First-principles data

Ti2PtSi2 (titanium platinum silicide) (P4/mbm), neutral titanium antisite on the platinum site, 30-site supercell / DFT-PBEsol / density of states within about 0.4 eV of the Fermi level: 0.646 states/eV per atom
Cd8 Se1 Te7 (P3m1), arsenic atom occupying a selenium lattice site, on 1 of 4 sublattice sites / DFT-PBEsol / substitution energy: 1.8 eV
S7 Se1 V1 W3 (P3m1), neutral tungsten vacancy (site 3 of 3), 36-atom supercell, referenced to the pure elements / HSE06+D3(BJ) (remark: doubtful: it includes the strain energy of another functional's geometry) / defect formation energy: 6.6 eV
Ba2CaS3 (barium calcium sulfide) (P-3m1), cesium atom occupying a barium lattice site, on 1 of 8 sublattice sites / SG4 / substitution energy: 3.9 eV
Ag2S3 (silver sulfide) (Fdd2), (100) surface, d_slab = 12.0 Å / r²SCAN+D3(BJ)-ATM / surface energy: 0.6 J/m²
Mg5 S1 Se4 (Immm), (010) surface, d_slab = 8.1 Å / r²SCAN+D3(BJ) (remark: doubtful: it includes the strain energy of another functional's geometry) / surface energy: 0.6 J/m²
MnAlSi (manganese aluminum silicide) (Pnma) / PET-OMat-S (machine-learned potential) / volume: 12 Å³ per atom
Br2 Cl4 K2 S1 (I4/m), (101) surface, d_slab = 17.0 Å / MS1 / ionization potential: 6.2 eV
intermetallic MnFe3Ni2 (C2/m) / MEAM (force field) / volume: 12 Å³ per atom
Ni1 O1 Te1 (P4/nmm) / DFT-PBEsol / density of states within about 0.4 eV of the Fermi level: 0.723 states/eV per atom
Ru2CoCuAl4 (P4mm) / LDA+SOC / net moment: 0.0 μB per atom
Al1 As4 Ga7 P4 (R3m), neutral arsenic vacancy (site 1 of 4), 48-site supercell / r²SCANh (remark: doubtful) / calculated widest gap near the Fermi level: 0.382 eV / net spin moment of the cell: 1 μB / largest spin moment on one atom: 0.130 μB